First-principles data

Within r2SCAN meta-GGA, V_Ba^{0} (site 2 of 2) in Ba3CaSn2O9 [P-3m1] (30-atom cell) is found to have an average nearest-neighbor outward relaxation at the defect site of 0.070 angstrom and a maximum host-atom displacement Δr_max of 0.162 angstrom.
Within r2SCAN meta-GGA, V_Ge^{0} (site 4 of 9) in ordered Sn0.1875Ge0.8125 [Cm] (32-atom cell) is found to have an average nearest-neighbor outward relaxation at the defect site of -0.287 angstrom and a maximum host-atom displacement Δr_max of 0.368 angstrom.